DFT results

Ca₃Pt₂In₃ (No. 189), (101̄0) surface, 12.7 Å thick film | r2SCAN+SOC (remark: doubtful) | DOS within ~0.2 eV of E_F 0.527 states/eV per atom
Ni₃Te₂Se₄ (No. 12), (110) surface, 14.4 Å thick film | HSE06 | DOS within ~0.2 eV of E_F 0.443 states/eV per atom
Zr₃Ti₃Ge₂Si (No. 189), (101̄0) surface, 18.2 Å thick film | HISS | DOS within ~0.2 eV of E_F 0.459 states/eV per atom
YTi2Co3 (P4/mmm), (110) surface, 8.4 Å film | vdW-DF-C09 | DOS within ~0.2 eV of E_F 0.936 states/eV per atom
Ta₂Te₃ (No. 11) | r2SCAN+D3(BJ)+SOC | DOS within ~0.2 eV of E_F 0.330 states/eV per atom
TiCoNiZn (F-43m), (110) surface, 4.1 Å film | LDA | DOS within ~0.2 eV of E_F 0.700 states/eV per atom
PtAu₄Cu₅ (No. 123), (101) surface, 11.0 Å thick film | HSE06 (remark: doubtful) | DOS within ~0.2 eV of E_F 0.267 states/eV per atom
La₂Pd₂Cu (No. 71), (100) surface, 6.8 Å thick film | r2SCAN | DOS within ~0.2 eV of E_F 0.885 states/eV per atom
La₃Te₂S (No. 164), (112̄0) surface, 8.6 Å thick film | HSE12s | DOS within ~0.2 eV of E_F 0.524 states/eV per atom
TaNiGe (No. 62), (010) surface, 7.5 Å thick film | LDA | DOS within ~0.2 eV of E_F 0.823 states/eV per atom
RuCu₂Al₆ (No. 164) | optB88-vdW (remark: doubtful) | DOS within ~0.2 eV of E_F 0.379 states/eV per atom
ZrIn3 (I4/mmm), (100) surface, 10.6 Å film | HSE06 | DOS within ~0.2 eV of E_F 0.592 states/eV per atom
AgSbSe₃ (No. 12), (100) surface, 20.4 Å thick film | LDA | DOS within ~0.2 eV of E_F 0.552 states/eV per atom
NiAs-type NbS, (101̄0) surface, 16.9 Å thick film | r2SCAN+D3(BJ)-ATM | DOS within ~0.2 eV of E_F 0.610 states/eV per atom
VMo₄GeSi₂ (No. 140), (101) surface, 10.8 Å thick film | HSEsol | DOS within ~0.2 eV of E_F 0.556 states/eV per atom
rocksalt NpS, (001) surface, 8.1 Å thick film | PBEsol+SOC | DOS within ~0.2 eV of E_F 3.302 states/eV per atom | maximum site-projected spin moment 3.355 μB | largest absolute orbital contribution to an atom's magnetic moment 2.828 μB